compound & symmetry & method & remark & result \\
\hline
monolayer GaS stacked on monolayer Sb$_2$Te$_2$Se & - & r2SCAN+rVV10 & - & binding energy E$_b$ 13.4 meV/Å^2; interface spacing 3.60 Å; interfacial dipole shift -0.0107 eV \\
Fm-3m Al(111) on R-3m YOF(0001) & - & r2SCAN+rVV10 & this method failed a lab check: work of separation & W$_{sep}$ 0.352 J m-2 \\
film of cubic Rb$_3$AuO(100) on TiO$_2$(112) [I4$_1$/amd] & - & r2SCAN+rVV10 with HSE06 band edges & - & valence-band edge of the film above that of the substrate 2.86 eV; conduction-band edge of the film above that of the substrate 0.240 eV \\
film of SiC(100) [F$\bar{4}$3m] on tetragonal SnO$_2$(100), lattice match 2 & - & r2SCAN+rVV10 with HSE06 band edges & - & valence-band edge of the film above that of the substrate 1.43 eV; conduction-band edge of the film above that of the substrate 0.804 eV \\
tetragonal ZrSiSe(001)/hexagonal YCuO$_2$(10$\bar{1}$0) junction & - & r2SCAN+rVV10 & - & minimum interfacial distance 2.46 Å; interface dipole (ID) 1.22 eV \\
Fm-3m Pd(100) on Cmcm InVO4(011) & - & r2SCAN+rVV10 & this method failed a lab check: work of separation & W$_{sep}$ 1.31 J m-2 \\
BPd$_2$ & Pnnm, no. 58 & DFT (r2SCAN) & - & shear modulus of elasticity 49 GPa; tensile modulus 136 GPa \\
IrRh$_2$ & Cmcm, no. 63 & DFT (r2SCAN) & - & volume per atom 13.9 Å³ per atom \\